DFT results

Task: estimate the revTPSS result for Be (P63/mmc) (remark: without LO-TO splitting).
Answer: highest-frequency Γ mode without LO–TO splitting 712 1/cm

Task: estimate the revTPSS result for tetragonal terbium orthophosphate (remark: without LO-TO splitting).
Answer: highest-frequency Γ mode without LO–TO splitting 1033 1/cm
In the lab, it shows a highest zone-centre phonon of 1049 cm⁻¹ (zircon, single crystal, 298 K, highest Raman-active mode, B1g internal; 11 of 12 expected Raman modes observed, polarized Raman).

Task: estimate the BEEF-vdW result for platinum diselenide (P-3m1, No. 164) (remark: without LO-TO splitting).
Answer: highest-frequency Γ mode without LO–TO splitting 216 1/cm

Task: estimate the RPBE result for 211 MAX phase AlNb2C (remark: without LO-TO splitting).
Answer: highest-frequency Γ mode without LO–TO splitting 623 1/cm